Computed values

## carbon on the oxygen site with added hydrogen near the interface of a-SiO$_2$ on a-InGaZnO$_4$, distance from interface 2 into the amorphous InGaZnO$_4$: 6.7 Å
HSE results
remark: one site in one model; shallow levels aren't counted; the passivant doesn't stay bonded at the defect; a nearby site is lower; a lower state of another sort isn't counted; includes a wider rearrangement of the stack; its depth differs with its charge
stable charge across the gap of amorphous InGaZnO4: 7 e